Calculated properties

formula; system; theory; average in-plane Young's modulus Y2D [N/m]
Si3GeC4; sheet; PET-MAD-S 1.6 (machine-learned potential); 156.7
AlB2N3; two-dimensional (2D) nanosheet; DFT-PBE; 185.5
B3PN2; sheet; CHGNet 0.3.0 (machine-learned potential); 36.69
In2Ga4Se3Te2S; two-dimensional (2D) nanosheet; DFT-PBEsol; 59.76
chromium(III) oxide chloride (CrOCl); two-dimensional (2D) nanosheet; SevenNet-0 (machine-learned potential); 87.70
lead tin selenide (PbSnSe2); two-dimensional (2D) nanosheet; DFT-PBEsol; 52.59
aluminium monoselenide (AlSe); two-dimensional (2D) nanosheet; PET-MAD-S 1.6 (machine-learned potential); 76.17
indium gallium selenide (InGaSe2); two-dimensional (2D) nanosheet; DFT-PBEsol; 58.55
HAlS2; two-dimensional (2D) nanosheet; r²SCAN+D3(BJ)-ATM; 86.66
InAlSSe; two-dimensional (2D) nanosheet; PET-MAD-S 1.6 (machine-learned potential); 65.68
Ga2TeSe; sheet; PET-MAD-S 1.6 (machine-learned potential); 62.97
Mo2SeSTe2; two-dimensional (2D) nanosheet; Stillinger-Weber (force field); 81.55
AlB3N4; two-dimensional (2D) nanosheet; SevenNet-0 (machine-learned potential); 130.6
AlBP2; two-dimensional (2D) nanosheet; PBE+D3; 82.85
hafnium(IV) selenide (HfSe2); two-dimensional (2D) nanosheet; DFT-PBE; 66.39
indium(II) selenide (InSe); two-dimensional (2D) nanosheet; SevenNet-l3i5 (machine-learned potential); 39.49